orthorhombic Cd2HgS2Te (100) surface (space group Imm2), 12.9 Å film / optB86b-vdW / electron affinity: 4.60 eV
MnNi2Zn (space group Fm-3m), (110) surface, 6.0 Å film / hybrid DFT (HSE06) (remark: doubtful: it includes the strain energy of another functional's geometry) / surface energy: 1.76 J/m²
Nb2Mo3 (space group R-3m) / DFT (PBEsol) / volume: 16.1 Å³ per atom
hexagonal Se4TaW (space group P-6m2), neutral Ta-site vacancy (VTa), 24-atom cell, from the pure elements / r2SCAN+rVV10 / formation energy: 4.09 eV
orthorhombic HfO8TiZr2 (010) surface (space group Imm2), 10.1 Å film / hybrid DFT (HSE06) (remark: doubtful: a label or description may not fit the structure that was computed) / calculated band gap: 3.76 eV
Cs2BiF6 (space group P-3m1), neutral F interstitial, 27-atom cell, from the pure elements / DFT (PBEsol) (remark: doubtful: a missing or small moment may come from starting with too little spin, or none) / formation energy: -1.32 eV
ScFeC2 (space group P4/nmm), (100) surface, 8.3 Å film / r2SCAN+rVV10 / work function: 3.70 eV
orthorhombic PbRuSn (space group Ima2) / LDA+SOC / volume: 19.8 Å³ per atom
tetragonal MgMnPt2 (space group P4/mmm), Zn substitutional on Mn (ZnMn), 1 in 8 / DFT (PBEsol) (remark: not the ground state) / substitution energy: -0.76 eV
double perovskite O6Sr2TaY (010) surface, 5.9 Å film / hybrid DFT (HSE06) / ionization potential: 5.84 eV
rhombohedral As3Bi (space group R-3m) / DFT-LDA / density of states within about 0.4 eV of the Fermi level: 0.229 states/eV per atom
tetragonal Ni8Ru (space group I4/mmm), neutral antisite Ru on the Ni sublattice (RuNi) (next to 11 Ni and 1 Ru), 27-atom cell / DFT (r2SCAN) / density of states within about 0.4 eV of the Fermi level: 0.986 states/eV per atom / spin polarisation near the Fermi level: -46.48 % / largest spin moment on one atom: 1.579 μB